First-principles data

* zinc-blende GaAs (F-43m), Au interstitial (Au_{i}): r2SCAN meta-GGA Bader charge of the Au atom in charge state +1 -0.35 e, Bader charge of the Au atom in charge state -1 -0.38 e
* amorphous InGaZnO4 of low density (4.75 g/cm³), In atom (neighbours O at 2.08, 2.08, 2.13, 2.15 and 2.52 Å; nearest metal Ga at 3.14 Å; 2.33 Å from the defect) at an O vacancy (charge +1; the missing O was bonded to 2 In and 1 Ga; nearest metals Ga at 1.7 Å, In at 2.3 Å, In at 2.3 Å, Ga at 3.3 Å and Zn at 3.3 Å): LAK on r2SCAN geometries (remark: not checked against measurements; a learned potential made the glass; the isotropic part lacks core polarization; this form is never the stable one in HSE06) ¹¹⁵In isotropic hyperfine coupling constant 299 MHz, A_min(¹¹⁵In) (hyperfine principal value of smallest magnitude) 293 MHz, ¹¹⁵In A-tensor principal value (middle by absolute value) 295 MHz, A_max(¹¹⁵In) (hyperfine principal value of largest magnitude) 310 MHz